We ran r2SCAN with spin-orbit coupling on YSbSe (space group P4/nmm) and found that its band gap by r2SCAN with spin-orbit coupling is 0.00 eV.

When Ti2HfSe4 (space group Pnnm) is calculated with r2SCAN with spin-orbit coupling, the band gap by r2SCAN with spin-orbit coupling is 0.00 eV.

When Bi2InCdRb (space group P21/m) is calculated with r2SCAN with spin-orbit coupling, the band gap by r2SCAN with spin-orbit coupling is 0.00 eV.